gas-phase reaction IrCp(chd) + H2 → IrH(chd) + CpH, chd: 1,3-cyclohexadiene by PBE0-D3(BJ) (remark: not checked against measurements) → heat of reaction at 298 K (ΔH, negative if exothermic) 244.0 kJ mol⁻¹, reaction entropy at 298 K and 1 bar 75 J/(mol K)
ReO2H⁻(g) → Re(O)H(g) + O⁻(g) by ωB97M-V//ωB97X-D3(BJ) (remark: not checked against measurements; a ground state's spin is unsure) → dissociation energy (T = 0 K) 7.74 eV
otherwise hydrogen-covered Si0.5Ge0.5(001)-(2×1) surface, reaction Cl* + H* → HCl(g) (recombinative desorption) at neighbouring atoms of two dimers in one row (Si-Cl and Si-H), 2.46 nm² cell by r²SCAN+rVV10 (remark: not checked against measurements; one random arrangement of the alloy) → reaction energy including product desorption 3.19 eV, ΔE(ads. products), pre-desorption reaction energy 2.94 eV, desorption energy E_des (gaseous product) 0.26 eV
AlNi in Pm-3m, step (edge ∥ [011]) on the (100) surface (Al termination), unreconstructed, one layer high, from the vicinal (3 -1 1) surface with terraces 6.1 Å wide, lowest-energy edge termination in PBEsol at midway chemical potentials, whose least coordinated atom is Al with 7 neighbours, with 1 fewer Al atom per period than the crystal and its terraces would have by GGA-PBEsol (remark: such dipoles came out smaller than the few measured ones) → step dipole per period along the edge (positive values lower the work function) -0.199 D
Ge, substitutional silver atom (Ag_Ge), net spin 1 μB at charge 0 and 2 μB at charge -1 by r²SCAN (remark: the spin is unsure; depends on the cell's size; such energies were too low in their lab check) → vertical transition energy for radiative electron capture, initial charge state 0 0.23 eV, vertical defect-to-conduction-band transition energy, initial charge -1 0.29 eV, vertical emission energy for recombination of a valence band hole with the defect in charge state -1 0.16 eV, E_opt (vertical), hole photoionization to the valence band from charge 0 0.22 eV
HfO2:Ba (3.12 cat%) in the monoclinic P21/c phase with compensating V_O on 1.56% of sites, clamped to the polar phase's (111) plane at -2% biaxial strain, in its own lowest orientation, one quasi-random Hf31BaO63 cell by r²SCAN+rVV10 (remark: not checked against measurements; the monoclinic phase is strongly distorted) → energy relative to the polar orthorhombic Pca2_1 film 23.6 meV per formula unit
Cl substitution for Si at the (101) TB of C54 TiSi2, one solute atom per 0.80 nm², with a the shortest axis and c the longest by RPBE (remark: not checked against measurements) → effect of solute on work of separation, per solute atom, Rice-Wang (positive = cohesion-enhancing, negative = embrittling), without solute rearrangement to other surface sites -3.40 eV
second transition state in the aqueous cleavage of the Si-H bond of SiH(SiH3)2-H (a cluster model of silicon) by F⁻, 1 further explicit water, etchant at 1 mol/L, associative path; at this point: Si-H breaks and H transfer by ωB97M-V/SMD//B3LYP-D4 → Wiberg bond order between the central Si and the leaving H 0.06, IAO atomic charge at the Si centre 0.70 e, IAO-derived partial atomic charge on the H being displaced -0.15 e